First-principles data

Formula & Symmetry & Method & Bulk elastic modulus [GPa] \\
\hline
Ti2Tc & I4/mmm & r²SCAN & 155 \\
half-Heusler LiCdSb & - & r²SCAN & 40 \\
GeF3 & P2_1 & r²SCAN & 18 \\
Lu4Nb3VO16 & C2 & r2SCAN+rVV10 & 161 \\
LuCo2B2 & I4/mmm & r²SCAN & 153 \\
LiYSe2 & P3m1 & r2SCAN+rVV10 & 42 \\
NaAlSe2 & I-42d & r²SCAN & 32 \\
Ca2MgMoO6 & P21/c & r2SCAN+U & 149 \\